1. gas-phase dissociation P(CF3)2⁺ (rearranged) → P(CF3)⁺ (rearranged) + CF3: ωB97M-V//ωB97X-D3(BJ) (remark: not checked against measurements) D(0 K) 2.41 eV
2. gas-phase dissociation Ni(CO)(PMe3)⁺ → Ni(CO)⁺ + PMe3: ωB97M-V//ωB97X-D3(BJ) (remark: not checked against measurements; far from the other functionals; the double hybrid and the other functionals disagree) D(0 K) 3.04 eV
3. gas-phase dissociation SiMe3(OiPr)⁺ → SiMe3⁺ + OiPr: ωB97M-V//ωB97X-D3(BJ) (remark: not checked against measurements) D(0 K) 2.13 eV
4. removal of one neutral hydrogen atom from gaseous TeH(CF3)⁻ to leave Te(CF3)⁻: ωB97M-V//ωB97X-D3(BJ) (remark: not checked against measurements) D(0 K) 0.76 eV
5. gas-phase dissociation Ru(acac)2(CO)⁺ → Ru(acac)(CO) + acac⁺ (rearranged), acac: acetylacetonato: ωB97M-V//ωB97X-D3(BJ) (remark: not checked against measurements) D(0 K) 5.03 eV
6. gas-phase dissociation HfCp⁺ → Hf + Cp⁺: ωB97M-V//ωB97X-D3(BJ) (remark: not checked against measurements; a ground state's spin is unsure; spin-contaminated; an atom's spin-orbit lowering may be too small) D(0 K) 6.55 eV
7. In⁻ formation from gas-phase InS⁻ by sulfur atom loss: ωB97M-V//ωB97X-D3(BJ) (remark: not checked against measurements; an atom's spin-orbit lowering may be too small) D(0 K) 5.42 eV
8. gas-phase dissociation AuCl(CNMe)⁻ → Au(CNMe)⁻ (as loosely held pieces) + Cl, CNMe: methyl isocyanide: ωB97M-V//ωB97X-D3(BJ) (remark: not checked against measurements; unsure, as CCSD(T) disagrees) D(0 K) 3.77 eV
9. NH2⁺ formation by elimination of neutral Co(NH2) from gas-phase Co(NH2)2⁺: ωB97M-V//ωB97X-D3(BJ) (remark: not checked against measurements; spin-contaminated) D(0 K) 6.43 eV
10. fragmentation of gaseous GaH3(CO)⁺ to GaH2(CO)⁺ and a neutral H atom: ωB97M-V//ωB97X-D3(BJ) (remark: not checked against measurements) D(0 K) 0.11 eV
11. the gas-phase dissociation Rh(MeCp)(cod)⁺ → Rh(MeCp) + cod⁺, cod: 1,5-cyclooctadiene: ωB97M-V//ωB97X-D3(BJ) (remark: not checked against measurements) D(0 K) 5.60 eV
12. gas-phase dissociation ZrCl(OMe)3⁺ → ZrCl(OMe)2 + OCH3⁺ (rearranged): ωB97M-V//ωB97X-D3(BJ) (remark: not checked against measurements) D(0 K) 2.56 eV
13. gas-phase dissociation IrCp(OH2)⁺ → IrCp + H2O⁺: ωB97M-V//ωB97X-D3(BJ) (remark: not checked against measurements) D(0 K) 7.69 eV
14. gas-phase dissociation TiCl2(OMe)2⁻ → TiCl(OMe)2⁻ + Cl: ωB97M-V//ωB97X-D3(BJ) (remark: not checked against measurements; a ground state's spin is unsure) D(0 K) 5.18 eV
15. gas-phase fragmentation of the NbF4(NCO)⁻ anion to F⁻ and neutral NbF3(NCO): ωB97M-V//ωB97X-D3(BJ) (remark: not checked against measurements) D(0 K) 4.24 eV
16. gas-phase dissociation ZrCl4(OMe2)⁺ → ZrCl3(OMe2)⁺ + Cl: ωB97M-V//ωB97X-D3(BJ) (remark: not checked against measurements) D(0 K) 0.87 eV